Calculated properties

When PbAt<sub>2</sub> (#36) is calculated with r2SCAN+rVV10, the lattice parameter along the a axis is 4.608 angstrom, the b-axis length is 7.984 angstrom, the unit-cell parameter c is 14.52 angstrom, the density ρ is 7.798 g/cc, the average nearest-neighbor distance is 3.311 angstrom and the average distance from At to its 3 nearest neighbors is 3.312 angstrom. When the (110) surface of NbV<sub>2</sub>Mo (#123) (4.3 Å thick) is calculated with r²SCAN, the E<sub>vac</sub> − E<sub>F</sub> is 4.52 eV. When the neutral point defect Pt<sub>Ge</sub> (next to 3 Pd and 6 Pt) in PdPtGe (#157) (27-site supercell) is calculated with r²SCAN, the D(E) averaged from about 0.4 eV below to about 0.4 eV above E<sub>F</sub> is 0.452 states/eV per atom. We ran HSE on the (10-10) surface of MoPt<sub>5</sub> (#189) (12.4 Å thick) and found that its E<sub>vac</sub> − E<sub>F</sub> is 5.31 eV. When the point defect Cd<sub>Ga</sub> (9-fold site) in CaCo<sub>2</sub>Ga<sub>3</sub> (#63) (1 in every 12 substituted) is calculated with HSE, the substitution energy is 1.56 eV. We ran HISS on the (010) surface of LaYO4 (Cm) (7.9 Å film) and found that its theoretical smallest direct gap is 4.791 eV. When Ba6PdN (C2/m) is calculated with HSE, the E<sub>f</sub> is -0.30 eV/atom. We ran r²SCAN on the neutral point defect Vac<sub>Mg</sub> (next to 1 Cu, 2 Ir, 5 La and 4 Mg) in Mg<sub>4</sub>La<sub>2</sub>IrCu (#38) (24-site supercell) and found that its D(E) averaged from about 0.4 eV below to about 0.4 eV above E<sub>F</sub> is 0.616 states/eV per atom. When the (010) surface of magnesium fluoride (#60) (8.3 Å thick) is calculated with GGA-PBEsol, the electron affinity is 2.17 eV. When MgPd<sub>4</sub>In<sub>3</sub> (#139) is calculated with LDA, the D(E) averaged from about 0.4 eV below to about 0.4 eV above E<sub>F</sub> is 0.348 states/eV per atom. We ran HSE on the (010) surface of Hg3S2Se (Cmc21) (10.9 Å film) and found that its theoretical smallest direct gap is 1.261 eV. We ran r²SCAN on BaLaO (#129) and found that its lattice parameter along the a axis is 4.208 angstrom and its unit-cell parameter c is 13.68 angstrom. When Hg3SSe2 (Cc) is calculated with PET-OMat-S (machine-learned potential), the mean atomic volume is 29.5 Å^3/atom. We ran DD-RSH-CAM on Cd<sub>2</sub>SSe (#25) and found that its theoretical max. energy gap near E<sub>F</sub> is 1.812 eV and its theoretical highest occupied to lowest unoccupied eigenvalue gap is 1.812 eV. When the neutral point defect Ta<sub>Pb</sub> in Pb<sub>2</sub>AlTaO<sub>6</sub> (#148) (40-site supercell) is calculated with HSE, the theoretical max. energy gap near E<sub>F</sub> is 2.843 eV, the theoretical highest occupied to lowest unoccupied eigenvalue gap is 0.587 eV, the net magnetic moment of the simulation cell (spin only) is 3 μ_B and the maximum spin magnetic moment on a single atom is 1.484 μ_B. When the (100) surface of Cu<sub>8</sub>Ge (#139) (15.3 Å thick) is calculated with vdW-DF3-opt1 (remark: doubtful: it includes the strain energy of another functional's geometry), the surface energy is 1.74 J/m^2.